Calculated properties

amorphous Ga-Zn oxide (Ga:Zn = 1:5), Zn atom (bonded to 4 O; 3.18 Å from the defect) at an O vacancy (charge 0; the missing O was bonded to 1 Ga and 2 Zn; nearest metals Ga at 1.5 Å, Zn at 1.5 Å, Zn at 1.8 Å, Ga at 3.1 Å and Zn at 3.2 Å) by r²SCAN (remark: such values missed their lab check; a learned potential made the glass) -> electric quadrupole interaction constant C_Q(⁶⁷Zn) 41.6 MHz, EFG tensor asymmetry 0.24
amorphous In-Zn oxide (In:Zn = 1:2), Zn atom (bonded to 4 O at 1.92 to 2.03 Å), defect-free, quenched sample 4 by r²SCAN (remark: such values missed their lab check; a learned potential made the glass) -> electric quadrupole interaction constant C_Q(⁶⁷Zn) 20.3 MHz, EFG tensor asymmetry 0.85
In-Zn-O in the amorphous phase (In:Zn at. ratio 1:5), Zn atom (bonded to 4 O; 2.74 Å from the defect) at interstitial H (charge +1; as a hydroxyl; nearest metals Zn at 2.2 Å, Zn at 2.4 Å, Zn at 2.4 Å, Zn at 2.7 Å and In at 2.7 Å) by HSE06 on r2SCAN geometries (remark: such values missed their lab check; a learned potential made the glass; includes a lasting rearrangement of the glass) -> electric quadrupole interaction constant C_Q(⁶⁷Zn) 10.7 MHz
Ga-Zn-O in the amorphous phase (Ga:Zn at. ratio 1:2), Zn atom (bonded to 4 O at 1.91 to 2.10 Å), pristine, quenched model 6 by r²SCAN (remark: such values missed their lab check; a learned potential made the glass) -> electric quadrupole interaction constant C_Q(⁶⁷Zn) 18.4 MHz, EFG tensor asymmetry 0.82
amorphous 2:3:1 indium-gallium-zinc oxide, Zn atom (bonded to 5 O; 3.74 Å from the defect) at interstitial H (charge -1; as H on metal; nearest metals Ga at 1.5 Å, Ga at 2.5 Å, Ga at 2.7 Å, In at 2.9 Å and In at 3.2 Å) by LAK on r2SCAN geometries (remark: such values missed their lab check; a learned potential made the glass; usually not the lowest form at this charge) -> electric quadrupole interaction constant C_Q(⁶⁷Zn) 23.7 MHz
amorphous 1:3:6 indium-gallium-zinc oxide, Zn atom (bonded to 3 O; 3.34 Å from the defect) at an O vacancy with one H 2.9 Å away (charge -1; as H on metal; the missing O was bonded to 1 Ga and 2 Zn; the metals nearest to the vacant site are Ga at 1.5 Å, Zn at 1.7 Å, Zn at 1.8 Å, Zn at 2.7 Å and Ga at 3.3 Å) by r²SCAN (remark: such values missed their lab check; a learned potential made the glass; metals trap two of the electrons, and in HSE06 such forms are almost never as stable as charge +1) -> electric quadrupole interaction constant C_Q(⁶⁷Zn) 56.5 MHz, EFG tensor asymmetry 0.08
amorphous In-Zn oxide (In:Zn = 2:1), Zn atom (bonded to 4 O at 1.91 to 2.22 Å), defect-free, quenched sample 3 by r²SCAN (remark: such values missed their lab check; a learned potential made the glass) -> electric quadrupole interaction constant C_Q(⁶⁷Zn) 30.8 MHz, EFG tensor asymmetry 0.59
amorphous 2:1:3 indium-gallium-zinc oxide, Zn atom (bonded to 4 O; 3.78 Å from the defect) at an O vacancy (charge +2; the missing O was bonded to 1 In, 1 Ga and 2 Zn; nearest metals Zn at 2.1 Å, Zn at 2.3 Å, In at 2.4 Å, Ga at 2.4 Å and Zn at 3.3 Å) by r²SCAN (remark: such values missed their lab check; a learned potential made the glass) -> electric quadrupole interaction constant C_Q(⁶⁷Zn) 23.6 MHz, EFG tensor asymmetry 0.64
In-Zn-O in the amorphous phase (In:Zn at. ratio 1:3), Zn atom (bonded to 4 O and 1 H; to 4 O without the defect; 1.97 Å from the defect) at an O vacancy holding one H (charge +1; as H on metal; the missing O was bonded to 4 Zn; nearest metals Zn at 1.9 Å, Zn at 2.0 Å, Zn at 2.0 Å, Zn at 3.0 Å and Zn at 3.5 Å) by LAK on r2SCAN geometries (remark: such values missed their lab check; a learned potential made the glass) -> electric quadrupole interaction constant C_Q(⁶⁷Zn) 11.0 MHz
amorphous 5:1:3 indium-gallium-zinc oxide, Zn atom (bonded to 4 O; to 5 O without the defect; 3.33 Å from the defect) at interstitial H (charge -1; as a hydroxyl; nearest metals Ga at 2.3 Å, Zn at 2.4 Å, In at 2.7 Å, Zn at 2.8 Å and In at 2.9 Å) by HSE06 on r2SCAN geometries (remark: such values missed their lab check; a learned potential made the glass; it may ionize in a larger cell; metals trap two of the electrons, and in HSE06 such forms are almost never as stable as charge +1; includes a lasting rearrangement of the glass) -> electric quadrupole interaction constant C_Q(⁶⁷Zn) -31.8 MHz
low-density a-InGaZnO$_{4}$ model with ρ = 4.75 g·cm⁻³, Zn atom (bonded to 4 O; 3.44 Å from the defect) at an O vacancy with one H 4.3 Å away (charge +1; as H on metal; the missing O was bonded to 2 In and 1 Ga; the metals nearest to the vacant site are Ga at 1.9 Å, In at 2.4 Å, In at 2.9 Å, Zn at 3.3 Å and Zn at 4.0 Å) by LAK on r2SCAN geometries (remark: such values missed their lab check; a learned potential made the glass) -> electric quadrupole interaction constant C_Q(⁶⁷Zn) -31.2 MHz
amorphous 3:2:1 indium-gallium-zinc oxide, Zn atom (bonded to 4 O at 1.95 to 2.13 Å), pristine, quenched model 8 by HSE06 on r2SCAN geometries (remark: such values missed their lab check; a learned potential made the glass) -> electric quadrupole interaction constant C_Q(⁶⁷Zn) 27.6 MHz
amorphous 1:1:2 indium-gallium-zinc oxide, Zn atom (bonded to 4 O; 2.85 Å from the defect) at an O vacancy holding one H (charge -1; as H on metal; the missing O was bonded to 1 In and 3 Zn; nearest metals Zn at 1.7 Å, In at 1.8 Å, Zn at 2.2 Å, Zn at 2.5 Å and Zn at 3.5 Å) by HSE06 on r2SCAN geometries (remark: such values missed their lab check; a learned potential made the glass; it may ionize in a larger cell; metals trap two of the electrons, and in HSE06 such forms are almost never as stable as charge +1) -> electric quadrupole interaction constant C_Q(⁶⁷Zn) 26.7 MHz
Ga-Zn-O in the amorphous phase (Ga:Zn at. ratio 2:1), Zn atom (with a share of the trapped electrons; neighbours O at 1.96, 2.00 and 2.05 Å; nearest metal Ga at 2.49 Å; 1.58 Å from the defect) at an O vacancy (charge 0; the missing O was bonded to 2 Ga and 1 Zn; nearest metals Ga at 1.5 Å, Ga at 1.6 Å, Zn at 1.6 Å, Zn at 3.7 Å and Ga at 3.8 Å) by HSE06 on r2SCAN geometries (remark: such values missed their lab check; a learned potential made the glass) -> electric quadrupole interaction constant C_Q(⁶⁷Zn) -7.7 MHz, EFG tensor asymmetry 0.46
Ga-Zn-O in the amorphous phase (Ga:Zn at. ratio 1:1), Zn atom (bonded to 4 O; 3.60 Å from the defect) at an O vacancy holding one H (charge +1; as H on metal; the missing O was bonded to 2 Ga and 1 Zn; nearest metals Zn at 1.9 Å, Ga at 2.0 Å, Ga at 3.1 Å, Zn at 3.3 Å and Zn at 3.5 Å) by LAK on r2SCAN geometries (remark: such values missed their lab check; a learned potential made the glass) -> electric quadrupole interaction constant C_Q(⁶⁷Zn) 25.8 MHz
amorphous 1:1:4 indium-gallium-zinc oxide, Zn atom (neighbours O at 1.97, 2.00 and 2.00 Å; H at 1.67 Å; nearest metal Zn at 3.02 Å; 1.67 Å from the defect) at an O vacancy holding two H (charge 0; as two H on metals; the missing O was bonded to 2 In and 2 Zn; nearest metals In at 2.0 Å, Zn at 2.1 Å, Zn at 2.2 Å, In at 2.9 Å and Ga at 3.1 Å) by LAK on r2SCAN geometries (remark: such values missed their lab check; a learned potential made the glass) -> electric quadrupole interaction constant C_Q(⁶⁷Zn) 16.5 MHz, EFG tensor asymmetry 0.84